Computed values

With r2SCAN+U, we obtain for Ba4FeTaO8 in Cmmm an average phonon frequency of the Ba atoms of 109 cm^-1, an average phonon frequency of the Fe atoms of 229 cm^-1, an average phonon frequency of the Ta atoms of 181 cm^-1 and an average phonon frequency of the O atoms of 361 cm^-1.
Calculations on Sr2CuO2F2 in I4/mmm with r2SCAN yield an average phonon frequency ⟨ω⟩ of 245 cm^-1, a Debye temperature from the mean phonon frequency of 470 K, a largest phonon DOS gap of 0 cm^-1, an energy of zero-point lattice vibrations of 45.6 meV per atom and a constant-volume specific heat capacity at 298 K of 0.497 J/(g K).